First-principles data

SOGGA predicts that ZnGa2Po4 (space group Aem2) (remark: doubtful: it includes the strain energy of another functional's geometry) has an energy of formation of -0.09 eV/atom.

DFT (r2SCAN) gives Be2SbN3 (space group Cmc21, no. 36) a volume of 9.7 Å³/atom.

DFT (PBEsol) gives AgIn (space group P4mm, no. 99) (started as Cmm2) an energy of formation of 0.01 eV/atom.

optB88-vdW predicts that Ti2FePt9 (space group P4/mmm, no. 123) (remark: not the ground state) has a density of states within about 0.4 eV of the Fermi level of 0.729 states/eV per atom, a spin polarisation near the Fermi level of -30.88 % and a largest spin moment on one atom of 3.384 μB.

GFN1-xTB (tight binding) predicts that Pb5MgSe3Te3 (space group P3m1, no. 156) (-3% biaxial strain in the (11-20) plane) has an energy relative to the unstrained cell of 17.90 meV/atom and a mean in-plane stress, positive in tension of -3.727 GPa.

vdW-DF-cx predicts that ZrIr2Pt (space group P4/mmm) has an elastic constant C13 of 214.2 GPa, an elastic constant C33 of 415.9 GPa, an elastic constant C44 of 202.6 GPa, a Poisson's ratio (Hill average) of 0.263, a longitudinal speed of sound in a polycrystal of 5.268 km/s and a transverse speed of sound in a polycrystal of 2.987 km/s.

DFT (r2SCAN) predicts that Pd5AuSn3 (space group P63/mcm) (at 2.5 GPa) has a lattice constant a of 7.918 Å, a lattice constant c of 5.594 Å, a density of 11.87 g/cm³ and a mean distance to the nearest neighbour of 2.678 Å.

MACE-MPA-0 (machine-learned potential) gives CuPS2 (space group R3m, no. 160) an energy of formation of -0.02 eV/atom.